First-principles data

| Crystal | Theory | Remark | Pt-Br distance to the leaving ligand in the reactant [Å] | Total Wiberg-Mayer bond order to the leaving ligand | Relaxed force constant of the bond that breaks [N/m] | Bader charge on the leaving ligand in the reactant [e] | Electronic dissociation energy to unrelaxed fragments [kJ/mol] |
|---|---|---|---|---|---|---|---|
| gas-phase reaction PtBr2 → PtBr + Br | PBE0-D3(BJ) | spin-orbit coupling is treated only roughly | 2.276 | 0.97 | 277 | -0.21 | 325 |